- CuS3SrY (Cmcm, no. 63), arsenic replacing sulfur (AsS) (5-fold site), 1 out of 18: DFT-PBEsol calculated largest spacing between adjacent energy levels near the Fermi level 0.890 eV, calculated E_LUMO − E_HOMO 0.000 eV
- Al4CoNi2(100) slab (C2/m, no. 12), 13.1 Å slab: DFT (r2SCAN) nearest-neighbor distance averaged over all atoms 2.406 Å, distance between the top and bottom atomic planes of the slab 12.14 Å, shortest interatomic distance 2.362 Å
- MnO8Pt3 (R-3m, no. 166): DFT (LDA) (remark: not the ground state; without LO-TO splitting) highest-frequency Γ mode without LO–TO splitting 618 1/cm
- Mg4Ta3MnN8 (R-3m), neutral Mn-on-Ta antisite, 32-atom cell: DFT (r2SCAN) density of states N(E) averaged over approximately EF ± 0.4 eV 0.251 states/eV per atom, spin polarization around the Fermi energy 48.10 %, net magnetic moment of the simulation cell (spin only) 12.06 μ_B, maximum atom-resolved spin moment 3.956 μ_B
- NiO6Y2Zn(11-20) slab (R-3, no. 148), 8.1 Å slab: HISS (remark: doubtful: it includes the strain energy of another functional's geometry) E_surf 1.31 J/m^2
- AgGeSc (P-62m, no. 189): r2SCAN+SOC volume 18.4 Å^3/atom
- AgAs5Ba8 (I-4, no. 82): DFT (r2SCAN) ΔHf -1.24 eV/atom
- As3Sc4Te (P63/mmc, no. 194), phosphorus replacing arsenic (PAs) (site 1 of 2), 1 out of 18: BEEF-vdW (remark: doubtful: it includes the strain energy of another functional's geometry) substitution energy -0.31 eV
- Ge2V3W3(10-10) slab (R32, no. 155), 9.8 Å slab: DFT-PBEsol density of states N(E) averaged over approximately EF ± 0.2 eV 0.834 states/eV per atom
- ZrTi4Pt3Si8 (Pm), Co substituting for Pt (site 2 of 3), 1 in 6: DFT-PBEsol density of states N(E) averaged over approximately EF ± 0.4 eV 0.595 states/eV per atom
- Hf2MoPd (P4/mmm), (110) surface, 9.3 Å film: r2SCAN+SOC density of states N(E) averaged over approximately EF ± 0.2 eV 0.965 states/eV per atom
- Cl6IrNaRb2 (I4/m, no. 87), neutral chlorine vacancy (VCl) (6-fold site), 30-atom supercell: hybrid DFT (HSE06) calculated largest spacing between adjacent energy levels near the Fermi level 2.194 eV, calculated E_LUMO − E_HOMO 2.194 eV, net magnetic moment of the simulation cell (spin only) 1 μ_B, maximum atom-resolved spin moment 0.682 μ_B